Calculated properties

| crystal | space group | system | functional | result |
|---|---|---|---|---|
| Pt5Ni4 | C2/m | (001) surface, 7.6 Å film | HISS | magnetization M 0.73 μB per atom |
| Sc4S3 | Cmmm | Br substituting for S (site 1 of 2), 1 in 12 | DFT (PBEsol) | energy of substitution 2.20 eV |
| orthorhombic TiFePd₄ | Cmmm | neutral Ti vacancy defect (VTi), vs. pure elements, 36 atoms/cell | DFT (PBEsol) | ΔE_f 3.47 eV |
| cubic Ni₃Bi₂Se₂ | I2₁3 | neutral Se vacancy defect (VSe), vs. pure elements, 28 atoms/cell | r2SCAN meta-GGA | ΔE_f 2.11 eV |